Within r2SCAN+rVV10, the reaction H(g) + CH3* → CH4(g) (abstraction by a radical) at a surface C atom on 4H-SiC(000$\bar{1}$) passivated with hydrogen except at the sites involved (an adjacent carbon terminated by hydrogen, lateral cell area 0.98 nm²) is found to have a transition-state shift in the cell's outward dipole with respect to the surface before the reaction step of -0.16 e Å and a shift in the cell's dipole toward the vacuum after the step and purge of any gaseous product, referenced to the pre-step surface of -0.02 e Å.

the reaction SiHF2* → SiHF* + F* on Co/Si-terminated CoSi(100) was studied in RPBE//rev-vdW-DF2, where its energy barrier for the surface reaction from the adsorbed initial state equals 0.73 eV.

gaseous IrO2F2⁻ (anion of: difluorodioxoiridium) was studied in ωB97M-V//ωB97X-D3(BJ), where its multiplicity of the most stable spin state equals 1.

the reaction Ru(PhEt)(chd)* → Ru(chd)* + PhEt* on Ru(10-15) (PhEt: ethylbenzene, chd: 1,3-cyclohexadiene) was studied in harmonic transition-state theory on optB88-vdW//rev-vdW-DF2 (remark: the same calculation in rev-vdW-DF2 missed its lab check on barriers; a bond is so stretched that an adsorbate may be little more than its pieces; the barrier may be too low, as DFT didn't follow the whole path), where its lg(k$_{fwd}$/s⁻¹) at 200 °C equals 12.1, its lg(k$_{fwd}$/s⁻¹) at 300 °C equals 12.3 and its lg(k$_{fwd}$/s⁻¹) at 400 °C equals 12.4.

The reaction SiMe3Cl → SiMe3* + Cl* (SiMe3Cl = chlorotrimethylsilane) on clean (100) surface of TiN (lateral cell area: 1.16 nm²) was studied in optB88-vdW//r2SCAN+rVV10 (remark: not checked against measurements), where its reaction energy with the products still adsorbed, referenced to the separated reactants equals -0.88 eV.

w-Al$_{0.67}$Sc$_{0.33}$N:(Ca,O) with Ca substituting 4.17% of cations and O substituting 4.17% of anions (fully relaxed, one Al$_{30}$Sc$_{16}$Ca$_2$N$_{46}$O$_2$ SQS, lowest unconstrained polarization switching pathway found for 48 f.u.) was studied in DFT (PBEsol) (remark: not checked against measurements), where its ferroelectric switching barrier equals 55.0 meV per formula unit.

Within ωB97M(2)//PBE0-D3(BJ), the gas-phase reaction PMe2(iPr) → PMe2 + iPr is found to have a bond-breaking enthalpy at 298 K of 296.8 kJ/mol.

the gas-phase dissociation PtCl2⁺ → PtCl⁺ + Cl was studied in ωB97M-V//ωB97X-D3(BJ) (remark: not checked against measurements), where its fragmentation energy at 0 K equals 2.34 eV.